{"formula": "ZnO", "case": "Re_Zn, charge +2, spin 3/2, about Cs symmetry, nucleus: Zn with 4 O at 1.92 to 2.09 Å, 3.06 Å from the atom with the most spin, mean of 2 alike", "xc": "r²SCAN on HSE06 geometries", "remark": "the isotropic part lacks core polarization", "isotropic ⁶⁷Zn hyperfine coupling a [MHz]": 9.58, "axial ⁶⁷Zn hyperfine coupling b (A∥ = a + 2b) [MHz]": 0.19}